cubic Sc2O3 (Ia-3), Zr on Sc's site next to Zr on Sc's site, charge 0, on the Sc site with 6 O at 2.08 to 2.16 Å, atom: Sc with 6 O at 2.08 to 2.32 Å, 3.4 Å from the defect
functional: r²SCAN
Bader charge of Sc (ground state): 1.96 e
change in the Bader charge of Sc (from the perfect crystal): -0.11 e

bare Pt(111), ordered monolayer of the thiol C12H23F3S (R-SH → RS* + ½ H2, R = 12,12,12-trifluorododecyl), 5 molecules per nm², 1 per cell
functional: r2SCAN+rVV10 on rev-vdW-DF2 geometries
remark: this kind of calculation missed its lab check; such changes were mostly too negative
change in work function on coating: -0.56 eV

decomposition of chemisorbed or physisorbed CH2OH to surface-bound HCHO and H on Al/Ru-terminated RuAl(110)
functional: harmonic transition-state theory on RPBE//rev-vdW-DF2
log10 of the forward rate constant in s⁻¹ (200 °C): 8.6
log10 of the forward rate constant in s⁻¹ (300 °C): 9.5
log10 of the forward rate constant in s⁻¹ (400 °C): 10.1
log10 of the backward rate constant in s⁻¹ (300 °C, per site at unit coverages): 1.5

zincblende Si0.5Ge0.5 (F-43m, #216), interstitial Mn, an ordered alloy, charge 0, spin 3/2, about C3v symmetry, nucleus: Si with 4 Ge at 2.39 to 2.48 Å and 1 Mn at 2.45 Å, 2.45 Å from the atom with the most spin, mean of 3 alike
functional: r2SCAN on HSE06 geometries
remark: the ground state is unsure
net spin on the atom (in its Voronoi cell): 0.019 electrons